First-principles data

1. dangling bond on an N atom bonded to two Si, near the Si<sub>3</sub>N<sub>4</sub>–Si(001) interface, 3.1 Å into the amorphous Si3N4 from interface 1, total charge 0, reaction: N• + H2 → N-H + H: HISS (remark: one path at one site in one model; not checked against measurements) energy at the top of the minimum-energy path relative to the unreacted neutral dangling bond and isolated H<sub>2</sub> 0.61 eV, total-energy change from separated reactants to separated products -0.35 eV